[CCSD(T)//ωB97X-D3(BJ)] dissociative attachment process e + Ir(O)H2 → O + IrH2⁻ in the gas phase (remark: not checked against measurements; some of this molecule's thresholds have a large triples correction; a ground state's spin is unsure): thermochemical threshold Eth(0 K) = 3.44 eV
[B2GP-PLYP-D3(BJ)//ωB97X-D3(BJ)] gas-phase dissociative electron attachment e⁻ + RuMe(CO)2 → RuMe(CO)⁻ + CO (remark: not checked against measurements; a ground state's spin is unsure): thermochemical threshold Eth(0 K) = 0.51 eV
[PBE0-D3(BJ)//ωB97X-D3(BJ)] gas-phase dissociative ionization e⁻ + AlCl(NEt2) → AlCl + NEt2⁺ (rearranged) + 2 e⁻ (remark: not checked against measurements): thermochemical threshold Eth(0 K) = 7.05 eV
[B2GP-PLYP-D3(BJ)//ωB97X-D3(BJ)] the gas-phase dissociative electron attachment e⁻ + CoS → Co⁻ + S (remark: not checked against measurements): thermochemical threshold Eth(0 K) = 2.22 eV